First-principles data

Task: estimate the rSCAN result for RuSi2 (Fm-3m, cubic).
Answer: density of states within about 0.2 eV of the Fermi level 0.701 states/eV per atom and mean Fermi velocity 6.057 10⁵ m/s

Task: estimate the DFT (PBE) result for Hf2Si4TaTi (Pmmm, orthorhombic) (pressure: 12 GPa).
Answer: volume 15.2 Å³/atom